{"formula": "monoclinic CuCaF5", "sg": "C2/c, monoclinic", "xc": "DFT-r2SCAN", "electrons per atom (filled shells, Cu 3d)": 8.6, "band centre from the valence band top (filled shells, Cu 3d) [eV]": -3.41, "electrons per atom (filled shells, F 2p)": 5.7, "band centre from the valence band top (filled shells, F 2p) [eV]": -1.98}